First-principles data

Formula & Symmetry & System & Method & Remark & Result \\
\hline
amorphous TiO2 with 4.1 OH per nm² & - & reaction O-H* + Ru(chd)(CO)3 → O-Ru(CO)3(chd·H)* (Ru(chd)(CO)3 = tricarbonyl(1,3-cyclohexadiene)ruthenium), 1.46 nm² cell & r2SCAN+rVV10 & one patch of a glass that a learned potential made & length of the new H-C bond in the product 1.09 Å; length of the new Ru-O bond in the product 2.09 Å \\
zinc-blende GaP & F-43m & interstitial Ga, charge +2, spin 1/2, about Td symmetry, nucleus: P with 4 Ga at 2.34 to 2.37 Å, 5.96 Å from the atom with the most spin, mean of 12 alike & DD-PBE0 on HSE06 geometries & the isotropic part lacks core polarization & isotropic ³¹P hyperfine coupling constant 7.01 MHz; ³¹P dipolar HFC A$_{dip}$ (A∥ = A$_{iso}$ + 2A_dip) 3.03 MHz \\
gaseous GaCl3(OH2)⁺ & - & doublet, cation of: aquatrichlorogallium & ωB97X-D3(BJ) & - & zero-point energy 0.779 eV; lowest harmonic vibrational wavenumber 73 cm⁻¹; highest ν$_{harm}$ 3853 cm⁻¹ \\
Ni substituting for Al at the Σ3 (111)[1-10] symmetric tilt grain boundary in RhAl with the CsCl structure & - & one solute atom per 0.61 nm² & RPBE & not checked against measurements & E$_{seg}$ at the most stable segregation site, relative to a substitutional site in bulk RhAl (negative if bound) -0.24 eV \\
NiAl & Pm-3m & W migration by the vacancy mechanism, on Ni's site, paired with a vacancy of Ni & optB86b-vdW on r2SCAN geometries & the same calculation in r2SCAN missed its lab check; an upper bound & diffusion activation energy at constant vacancy concentration 2.51 eV \\
hydroxylated monoclinic ZrO2(-111), with 4.5 bridging OH per nm², carrying the product of O-H* + Ru(EtCp)2 → O-Ru(EtCp)* + EtCpH & - & H2 adsorbed, 1.33 nm² cell & optB88-vdW//r2SCAN+rVV10 & not checked against measurements; the precursor's own reaction is doubtful & molecular adsorption energy (negative if bound) -0.12 eV \\
additional N atom in a-TaN & - & mean over cells, without zero-point energy & PBEsol on rescaled r2SCAN geometries & not checked against measurements; the glass itself settled at a site, which makes this unsure; a most stable site has a host atom moved to another place, and a lower one may have been missed; a learned potential made the glass & solution energy per atom at the most stable site relative to N$_2$ gas -1.94 eV \\
Ir/TiN/Ir sandwich with fcc (111) metal and a 6-plane B1 TiN(001) interlayer & - & listed from the bottom up, matched at 16:11:16 surface cells, strained by up to 2.4%, each crystal's close-packed rows turned from the last one's by 4° then 4°, the two leads twinned & LAK + Landauer transport & the same calculation in r2SCAN missed its lab check on sharp joins of pure metals; an idealized interface & specific resistance 7.25 fΩ m²; average reflection probability R 93.1 %; Landauer G/A 0.1285 ×10¹⁵ S/m² \\
reaction Ti(CH3CH(CH2)CH3)Br3* + H* → TiBr3* + CH3CH(CH3)CH3* on Al-terminated γ-TiAl(110) & - & - & harmonic transition-state theory on optB88-vdW//rev-vdW-DF2 & the same calculation in rev-vdW-DF2 missed its lab check on barriers; a much lower path may exist & log10(k$_f$/s⁻¹) at 200 °C, per site at unit coverages 0.0; log10(k$_f$/s⁻¹) at 300 °C, per site at unit coverages 2.4; log10(k$_f$/s⁻¹) at 400 °C, per site at unit coverages 4.0; log10 of the reverse reaction rate per site in s⁻¹ at unit coverages and 300 °C 0.7 \\
otherwise H-passivated Si(001)-2×1 surface with non-rebonded SB steps & - & reaction SiH3* + H* → SiH2* + H2(g) (elimination from an adsorbed fragment; the group's H leaves with the other site's H) at two neighbouring atoms of a step's edge (Si-SiH3 and Si-H), 4.73 nm² cell & transition-state theory on HSE06-D3(BJ)//r2SCAN+rVV10 & not checked against measurements & lg(k/s⁻¹) at 400 °C -6.6; lg(k/s⁻¹) at 600 °C -2.1; lg(k/s⁻¹) at 800 °C 0.8; lg(k/s⁻¹) at 1000 °C 2.7 \\
the gas-phase ion-pair formation e⁻ + n-C3F7OCH3 → n-C3F7⁻ + OCH3⁺ (rearranged) + e⁻ & - & parent molecule: heptafluoropropyl methyl ether & r2SCAN-D4//ωB97X-D3(BJ) & not checked against measurements & minimum energy thermochemically required for the reaction at 0 K 9.62 eV \\
boron-doped wurtzite AlN (4.17% of cation sites) & - & stress-free, one quasi-random Al46B2N48 cell, single domain & r2SCAN & the same calculation in r2SCAN+rVV10 missed its lab check & d$_{33}$ 4.7 pm/V; d$_{31}$ -1.9 pm/V; d$_{15}$ -2.0 pm/V; substrate-clamped piezoelectric response d33,f along c 3.63 pm/V \\
otherwise clean Si(001)-2×1, with one Sb atom in the nearest like top site that isn't bonded to the site & - & reaction H* + H* → H2(g) (recombinative desorption) at the two atoms of one dimer (Si-H and Si-H), 2.36 nm² cell & transition-state theory on HSE06-D3(BJ)//r2SCAN+rVV10 & r2SCAN+rVV10 missed its lab check on barriers & lg(k/s⁻¹) at 400 °C -5.1; lg(k/s⁻¹) at 600 °C -0.8; lg(k/s⁻¹) at 800 °C 1.9; lg(k/s⁻¹) at 1000 °C 3.7 \\
α-gallium mononitride & - & interstitial Rh ($\mathrm{Rh_{i}}$), net spin 1 μB at charge 0 and 0 μB at charge -1, in a metastable form at charge 0 & DD-r2SCAN & - & mass-weighted lattice relaxation ΔQ between the 0 and -1 charge states 1.36 amu^½ Å; max. atomic displacement, 0/-1 0.14 Å \\
unsupported 6-cation-layer HfO$_2$ (001) slab cleaved from the monoclinic P21/c phase & - & 2×1 cell, bare, doped with 2 N for O and 1 O vacancy per 53 Å² cell, dopants in the outermost cation layer & one-shot HSE06 on r2SCAN+rVV10 orbitals and geometries & not checked against measurements & solution energy with NH$_3$ consumed and H$_2$O released 2.465 eV per N \\
the gas-phase dissociative ionization e⁻ + IrCl(CO)3 → IrCl(CO)2 + CO⁺ + 2 e⁻ & - & - & CCSD(T)//ωB97X-D3(BJ) & not checked against measurements & minimum energy thermochemically required for the reaction at 0 K 15.40 eV \\
amorphous Ta2O5 with 4.7 OH per nm² & - & tetraisopropoxohafnium adsorbed, 1.27 nm² cell & r2SCAN+rVV10 & not checked against measurements; one patch of a glass that a learned potential made; the adsorbed molecule has a nearly broken bond; the slab has a lower form & molecular adsorption energy (negative if bound) -3.01 eV \\
clean Mo(110) & - & reaction MoCl5 → MoCl4* + Cl* at a full inhibitor layer of bis(dimethylamino)dimethylsilane (bound by SiMe2(NMe2)2 → SiC6H17N2* + ½ H2; 2.0 per nm²), 1.54 nm² cell & r2SCAN+rVV10 & not checked against measurements; other bonds change too; the inhibitors move aside, over an unknown barrier & reaction energy from the separated reactants to the adsorbed products -6.41 eV \\
substitutional B on the N site (B_N) in freestanding monolayer h-BN & - & - & rev-vdW-DF2 & - & favored charge state with the Fermi energy at the gap centre 0.00 e \\
oxygen vacancy with 2 incorporated fluorine atoms near the interface of amorphous SiO$_2$ on amorphous InGaZnO$_4$ & - & 0.8 Å into the amorphous InGaZnO4 from interface 1 & HISS & one site in one model; a lower structure may be missing; not checked against measurements & ΔE$_{pass}$ relative to F$_2$ molecules, E$_F$ at mid-gap of a-InGaZnO$_4$ (negative = exothermic) -5.20 eV; reaction energy of defect + 2 HF → passivated defect + H$_2$ (negative if exothermic), Fermi level at mid-gap of amorphous InGaZnO$_4$ 0.89 eV \\
an isolated pair of neutral B and Ga atoms & - & lowest electronic state found, positive if the Ga end is positive & scalar-relativistic r2SCAN & - & electric dipole moment μ(r = 0.35 Å) -1.02 D; electric dipole moment μ(r = 0.4 Å) -1.31 D; electric dipole moment μ(r = 0.45 Å) -1.14 D; electric dipole moment μ(r = 0.5 Å) -0.21 D; electric dipole moment μ(r = 0.6 Å) 0.49 D; electric dipole moment μ(r = 0.7 Å) 0.64 D \\
interfacial B at coincident Rh(111)/TiN(001) & - & one solute atom per 1.00 nm², matched at 16:11 surface cells, rotated by 4.3°, TiN strained by 2.4% and -0.8% & r2SCAN & not checked against measurements; an idealized interface, with no sites tried inside the TiN; the host has moments that may be an artifact & bulk-to-free-surface segregation energy of an interstitial solute in rhodium, onto the Rh fracture surface (negative ⇒ segregation favoured) -0.35 eV \\
homonuclear pair of neutral magnesium atoms in isolation & - & lowest electronic state found, relative to the separate atoms & scalar-relativistic LDA & not checked against measurements & interaction energy at a separation of 0.1 Å 10760.4 eV; interaction energy at a separation of 0.125 Å 7555.8 eV; interaction energy at a separation of 0.15 Å 5585.3 eV; interaction energy at a separation of 0.2 Å 3336.3 eV; interaction energy at a separation of 0.25 Å 2117.6 eV; interaction energy at a separation of 0.3 Å 1402.1 eV \\
gas-phase ion-pair formation e⁻ + TiCp(NMe2) → TiCp⁺ + NMe2⁻ + e⁻ & - & - & B2GP-PLYP-D3(BJ)//ωB97X-D3(BJ) & not checked against measurements & minimum energy thermochemically required for the reaction at 0 K 8.76 eV \\